Calculated properties

When Hf2Ir3MoTi2 (I-4m2) ((001) in-plane biaxial strain of -0.5%) is calculated with DFT (PBEsol), the volume is 15.8 Å³/atom.
When CdPb3SSe3 (Imm2) (+1% [100] uniaxial strain) is calculated with r²SCAN+rVV10, the theoretical band gap is 1.13 eV.
We ran r2SCAN meta-GGA on Al11Cr4 (P-1) and found that its density of states within about 0.4 eV of the Fermi level is 0.373 states/eV per atom, its spin polarisation near the Fermi level is -46.92 % and its largest spin moment on one atom is 2.110 μB.
When Pd6TaZn (P4/mmm) (at a pressure of 3 GPa) is calculated with MS-B86bl, the density of states within about 0.2 eV of the Fermi level is 0.428 states/eV per atom.